Simulation summary

We ran r²SCAN+D3(BJ) on C10H4N2S2 in P21/c and found that its CBM effective mass is 2.46 m₀.
When CsRbCdFeH6 in P3m1, No. 156 is calculated with DFT (LDA), the CBM effective mass is 1.49 m₀.
We ran TASK on SrMoS4 in I41/amd, No. 141 (+4.5% (001) biaxial strain, out-of-plane dimension fixed) and found that its CBM effective mass is 0.86 m₀.
We ran rMS-RPBEl on Sn2H2Cl4 in P21/c (remark: doubtful) and found that its CBM effective mass is 1.76 m₀.